First-principles data

Formula, Symmetry, System, Method, Remark, Result, experiment
HfZr, P-6m2, -1.5% biaxial strain in the (0001) plane, DFT-LDA, -, density of states within about 0.2 eV of the Fermi level 0.948 states/eV per atom, -
ZrSnSe2Te2, P-6m2, at 3 GPa, MS2, -, density of states within about 0.2 eV of the Fermi level 0.379 states/eV per atom, -
ZrTiSi2, Cmmm, -, LAK, -, density of states within about 0.2 eV of the Fermi level 0.508 states/eV per atom, -
FeSi, P6/mmm, -, r2SCAN meta-GGA, -, density of states within about 0.2 eV of the Fermi level 0.576 states/eV per atom; spin polarisation near the Fermi level -24.77 %; largest spin moment on one atom 1.631 μB, -
Pb2SnNbO6, P4/mmm, -, DFT (PBE), -, density of states within about 0.2 eV of the Fermi level 0.342 states/eV per atom, -
ReMnPt4Ga2, R-3m, -, r2SCAN meta-GGA, -, density of states within about 0.2 eV of the Fermi level 0.464 states/eV per atom; spin polarisation near the Fermi level 2.85 %; largest spin moment on one atom 3.931 μB, -
TaNb3C4, R-3m, -, r2SCAN meta-GGA, -, density of states within about 0.2 eV of the Fermi level 0.350 states/eV per atom, -
Ta4C3, R3m, -, DFT (PBE), -, density of states within about 0.2 eV of the Fermi level 0.246 states/eV per atom, -
VNb3P4, Pmm2, -, DFT (PBEsol), doubtful, density of states within about 0.2 eV of the Fermi level 0.289 states/eV per atom, -
B82 Ni2In, -, at 1.5 GPa, DFT (PBEsol), "doubtful: the average over energy may be far from the value at the Fermi level itself, and can even change the other way", density of states within about 0.2 eV of the Fermi level 0.674 states/eV per atom, -
ZrSnTe4, -, "nanosheet, under an in-plane biaxial strain of +1.6%", r²SCAN+D3(BJ), doubtful, density of states within about 0.2 eV of the Fermi level 0.259 states/eV per atom, -
CoNi2Cu2, R-3m, -1% biaxial strain in the (0001) plane, DFT (PBEsol), -, "density of states within about 0.2 eV of the Fermi level 0.949 states/eV per atom; spin polarisation near the Fermi level -63.75 %; largest spin moment on one atom 1.637 μB; energy relative to the unstrained cell 3.080 meV/atom; mean in-plane stress, positive in tension -4.570 GPa", -
alpha-Ti, P63/mmc, -, DFT-LDA, -, density of states within about 0.2 eV of the Fermi level 1.067 states/eV per atom, -
Ta, Im-3m, -, TPSS, -, "density of states within about 0.2 eV of the Fermi level 1.349 states/eV per atom; Drude plasma energy (mean over directions) 8.931 eV; resistivity times mean free path, ρλ (mean over directions) 4.224 10⁻¹⁶ Ω m²", plasma energy = 6.2 eV
D022 HfAl3, -, -, SCAN, -, density of states within about 0.2 eV of the Fermi level 0.310 states/eV per atom; mean Fermi velocity 6.861 10⁵ m/s, -
Au2AgCu, Fm-3m, -, DFT (PBE), -, density of states within about 0.2 eV of the Fermi level 0.287 states/eV per atom; mean Fermi velocity 12.18 10⁵ m/s, -
TiTaCSi, P4/mmm, -, DFT (PBE), -, density of states within about 0.2 eV of the Fermi level 0.449 states/eV per atom; mean Fermi velocity 4.640 10⁵ m/s, -
VWN2Se2, P4/mmm, "(001) biaxial strain, ε_∥ = +3%, ε_⊥ = 0", r²SCAN+rVV10, "doubtful: the average over energy may be far from the value at the Fermi level itself, and can even change the other way", density of states within about 0.2 eV of the Fermi level 0.408 states/eV per atom; spin polarisation near the Fermi level 8.75 %, -
LaTiSi, I4_1md, -, LAK, -, density of states within about 0.2 eV of the Fermi level 1.233 states/eV per atom, -
Fe2CoMn, R3m, with the lattice vectors of Fe2CoPt, DFT (PBE), -, density of states within about 0.2 eV of the Fermi level 1.143 states/eV per atom; mean Fermi velocity 2.549 10⁵ m/s; spin polarisation near the Fermi level -30.87 %; largest spin moment on one atom 2.899 μB, -
NbTi2TaSi4, Pmmm, at 16 GPa, r2SCAN meta-GGA, -, density of states within about 0.2 eV of the Fermi level 0.462 states/eV per atom, -
In2AlN2Sb, P3m1, -, DFT (PBE), doubtful, density of states within about 0.2 eV of the Fermi level 0.235 states/eV per atom, -
Nb4CO3, Pmmm, with the lattice vectors of Nb4CN3, DFT (PBEsol), "doubtful: the k-mesh, or the interpolation on it, may be too coarse", density of states within about 0.2 eV of the Fermi level 0.504 states/eV per atom, -
CaF2-type CoSi2, -, at 12 GPa, DFT (PBE), -, density of states within about 0.2 eV of the Fermi level 0.326 states/eV per atom; mean Fermi velocity 7.733 10⁵ m/s, -
Ba2TiTaO6, P4/mmm, -, DFT-LDA, -, density of states within about 0.2 eV of the Fermi level 0.209 states/eV per atom, -
GeSi4C4Sn, Imm2, "+2% biaxial strain in the (001) plane, other dimensions held", GFN1-xTB (tight binding), -, "density of states within about 0.2 eV of the Fermi level 0.191 states/eV per atom; energy relative to the unstrained cell 11.81 meV/atom; mean in-plane stress, positive in tension 6.787 GPa", -
InB3Sb4, Pmm2, -, DFT (PBE), -, density of states within about 0.2 eV of the Fermi level 0.169 states/eV per atom, -
PtAg5, P-3m1, -, r2SCAN meta-GGA, -, density of states within about 0.2 eV of the Fermi level 0.280 states/eV per atom, -
YAu2P2, I4/mmm, -, LAK, -, density of states within about 0.2 eV of the Fermi level 0.397 states/eV per atom, -
HfZrN2, P4/nmm, +1% biaxial strain parallel to (001), DFT (PBE), -, "density of states within about 0.2 eV of the Fermi level 0.315 states/eV per atom; energy relative to the unstrained cell 4.231 meV/atom; mean in-plane stress, positive in tension 5.657 GPa", -
YPt2SnP, P4/nmm, -, DFT (PBEsol), -, density of states within about 0.2 eV of the Fermi level 0.419 states/eV per atom, -
InAlB2N4, P3m1, on the lattice of GaAlB2N4, rev-vdW-DF2, -, density of states within about 0.2 eV of the Fermi level 0.059 states/eV per atom, -